We ran r2SCAN on the TiVAl2 (100) surface in I4/mmm (5.8-Å-thick slab) (remark: doubtful: the cells may be in different spin or electronic states, so their differences needn't come from the stated change) and found that its surface energy σ is 1.76 J m-2.

When GeSi8C in R3m is calculated with PET-MAD-S 1.6 (machine-learned potential), the lowest zone-centre optic mode frequency (negative when imaginary) is 75.20 1/cm.

We ran HSE12s on the Sr2Zn3O5 (010) surface in Immm (4.2-Å-thick slab) (remark: doubtful: it includes the strain energy of another functional's geometry) and found that its surface energy σ is 0.74 J m-2.

We ran HSE06 on the Mg5AgSn4 (110) surface in P4/mmm (4.7-Å-thick slab) and found that its computed band gap is 0.00 eV.

We ran OFR2 on Hf6PtTe2 in P31m and found that its mean density of states in a window of roughly ±0.4 eV centred on EF is 0.582 states/eV per atom.

When a 2D slab of W2ReS6 in Cm (1-layer-thick film) is calculated with rev-vdW-DF2, the work function Φ is 4.25 eV.

We ran rev-vdW-DF2 on CaPt2AlGe in P4/nmm and found that its mean density of states in a window of roughly ±0.4 eV centred on EF is 0.542 states/eV per atom.

We ran r2SCAN+D3(BJ)-ATM on Bi2SeO6 in Ccce and found that its volume is 13.8 Å³ per atom.

When Mn3Fe2Co2 in R-3m is calculated with r2SCAN, the volume is 10.1 Å³ per atom.

When neutral Li_i in ordered Sn0.5Si1.5GeC in Fmm2 (32 atoms/cell) is calculated with rev-vdW-DF2 (remark: doubtful: the cells may differ in a second way, such as a distortion that only some of them made, so their differences needn't come from the stated change), the mean density of states in a window of roughly ±0.4 eV centred on EF is 0.228 states/eV per atom.

When Y2Zn2Al in P4/mbm is calculated with PET-OMat-S (machine-learned potential), the C44 is 45.07 GPa, the Γ-point frequency of the computational cell's topmost phonon branch is 217.2 1/cm, the νH is 0.303, the vL (polycrystal) is 4.510 km/s, the transverse elastic wave velocity in the polycrystal is 2.399 km/s and the elastic-constant Debye temperature TD is 285.7 K.

When P_O (site 2 of 3) in Sr2Hf3O8 in C2/m (site fraction 1/16) is calculated with DD-RSH-CAM, the computed E_gap (HOMO-LUMO) is 3.055 eV, the net μ_spin per cell is 1 μB and the maximum spin magnetic moment on a single atom is 0.345 μB.

We ran PBEsol on the BaZnGe (11-20) surface in P6_3/mmc (8.8-Å-thick slab) and found that its E_vac − E_CBM is 2.93 eV.

We ran EAM (force field) on the CoAl (11-20) surface in P3m1 (5.3-Å-thick slab) and found that its surface energy σ is 2.59 J m-2.

We ran PBEsol on the ZnTiF6 (11-20) surface in R-3 (13.3-Å-thick slab) and found that its E_vac − E_CBM is 6.42 eV.

When the YPd2Sn2 (100) surface in P4/nmm (8.8-Å-thick slab) is calculated with r2SCAN+SOC (remark: doubtful: it includes the strain energy of another functional's geometry), the surface energy σ is 0.91 J m-2.

We ran r2SCAN on Pd5Au3 in Cmmm and found that its volume is 15.9 Å³ per atom.

We ran HSE06 on the KNa2P (110) surface in Fm-3m (10.1-Å-thick slab) and found that its computed direct gap Eg,dir is 0.701 eV.

We ran GAM on Hf3Ti2In3 in P6_3/mcm and found that its mean density of states in a window of roughly ±0.4 eV centred on EF is 1.050 states/eV per atom.

We ran HSE06 on the Ca3Ag2F8 (100) surface in P2/m (13.3-Å-thick slab) (remark: doubtful: the cell may not be fully relaxed) and found that its computed direct gap Eg,dir is 3.901 eV.

When neutral v_Ti (next to 4 C and 2 N) in Ti5CN4 in I4/mmm (50 atoms/cell) is calculated with HISS, the mean density of states in a window of roughly ±0.4 eV centred on EF is 0.257 states/eV per atom.

We ran WC on As_Pb in PtPb2 in I4/mcm (site fraction 1/16) and found that its mean density of states in a window of roughly ±0.4 eV centred on EF is 0.492 states/eV per atom.

When neutral Va_V (site 3 of 3) in ordered V3W0.5Mo0.5 in P4/mmm (32 atoms/cell) is calculated with r2SCAN+SOC, the mean density of states in a window of roughly ±0.4 eV centred on EF is 1.247 states/eV per atom.

When Zn_W in 2H-WTe2 in P6_3/mmc (site fraction 1/8) is calculated with MACE-MPA-0 (machine-learned potential) (remark: doubtful: it includes the strain energy of another functional's geometry), the substitutional energy is 1.21 eV.